* Ge3Si3N8 (space group Pm, monoclinic), -1% uniaxial strain along [001]: PBEsol a-axis length 7.863 angstrom, b-axis length 3.010 angstrom, unit cell dimension c 7.779 angstrom, crystallographic density Dx 4.279 g/cm^3, average nearest-neighbor distance ⟨dNN⟩ 1.767 angstrom, smallest first-neighbour distance of germanium 1.817 angstrom
* Au4InSi (space group C2): PBEsol crystallographic density Dx 14.18 g/cm^3, average nearest-neighbor distance ⟨dNN⟩ 2.539 angstrom, a-axis length 7.989 angstrom, b-axis length 4.962 angstrom, unit cell dimension c 6.598 angstrom, cell angle beta (conventional cell) 123.6 deg
* Ga2PAs (space group P3m1), +2.4% biaxial strain in the (0001) plane: PBE+D3 (remark: without LO-TO splitting) maximum zone-center phonon frequency (no LO-TO splitting) 345 cm-1
* Nb3ReS4Se4 (space group P3m1, trigonal): PBE+D3(BJ) electronic DOS in a window of about ±0.4 eV centered on the Fermi energy 0.672 states/eV per atom